{"compound": "NbPtSi", "space_group": "No. 62", "system": "Pt-site Ir (Ir_Pt), site fraction 1/8", "method": "PBEsol", "substitution energy E_sub [eV]": -0.14}
{"compound": "TlCuHfS3", "space_group": "No. 63", "system": "S-site N (N_S) (3-fold site), site fraction 1/18", "method": "HSE06", "remark": "doubtful: it includes the strain energy of another functional's geometry", "substitution energy E_sub [eV]": 2.49}
{"compound": "Mg2AuAg", "space_group": "No. 225", "system": "Au-site Cd (Cd_Au), site fraction 1/16", "method": "HSE06", "remark": "doubtful", "substitution energy E_sub [eV]": 1.10}
{"compound": "AuGaSe2", "space_group": "No. 84", "system": "Se-site I (I_Se), site fraction 1/16", "method": "SevenNet-0 (machine-learned potential)", "substitution energy E_sub [eV]": 0.35}
{"compound": "Pd4Ag", "space_group": "C2/m", "system": "Li substituting for Pd (next to 4 Ag and 8 Pd), 1 in 28", "method": "PBEsol", "remark": "doubtful: it relaxed to a cell whose proportions differ from the given one's by over 8%", "substitution energy E_sub [eV]": -1.00}
{"compound": "15R-zinc monosulfide", "system": "S-site As (As_S) (site 1 of 5), site fraction 1/15", "method": "HSE06", "remark": "doubtful: it includes the strain energy of another functional's geometry", "substitution energy E_sub [eV]": 2.96}
{"compound": "BaHBr2", "space_group": "P2/m", "system": "Eu substituting for Ba (10-fold site), 1 in 8", "method": "HSE06", "substitution energy E_sub [eV]": 0.62}
{"compound": "Zr3NbC4", "space_group": "No. 65", "system": "Zr-site Mn (Mn_Zr) (site 1 of 2), site fraction 1/12", "method": "r2SCAN", "substitution energy E_sub [eV]": 3.90}
{"compound": "brownmillerite-type C2A", "system": "Ca-site Pd (Pd_Ca), site fraction 1/8", "method": "r2SCAN", "substitution energy E_sub [eV]": 7.17}
{"compound": "La2IrPt3Ga4", "space_group": "No. 21", "system": "Ga-site Pb (Pb_Ga) (site 2 of 3), site fraction 1/12", "method": "HSE06", "remark": "doubtful: it includes the strain energy of another functional's geometry", "substitution energy E_sub [eV]": 1.17}
{"compound": "Ti5Ge3", "space_group": "No. 193", "system": "Ge-site Ir (Ir_Ge), site fraction 1/12", "method": "HSE06", "substitution energy E_sub [eV]": 0.57}
{"compound": "GaGe2Bi", "space_group": "No. 122", "system": "Ge-site Sb (Sb_Ge), site fraction 1/16", "method": "r2SCAN", "substitution energy E_sub [eV]": 0.11}
{"compound": "α-AgGaO2", "space_group": "R-3m", "system": "Pb substituting for Ga, 1 in 13", "method": "SG4", "remark": "doubtful: it includes the strain energy of another functional's geometry", "substitution energy E_sub [eV]": 3.79}
{"compound": "haradaite (SrVSi2O7)", "system": "O-site N (N_O) (site 4 of 4), site fraction 1/28", "method": "r2SCAN", "substitution energy E_sub [eV]": 3.78}
{"compound": "CdS", "space_group": "Pmmn", "system": "As substituting for S (site 1 of 2), 1 in 12", "method": "PBEsol", "substitution energy E_sub [eV]": 2.21}
{"compound": "TaNb2C3", "space_group": "No. 12", "system": "C-site P (P_C) (site 1 of 2), site fraction 1/18", "method": "HSE06", "substitution energy E_sub [eV]": 1.71}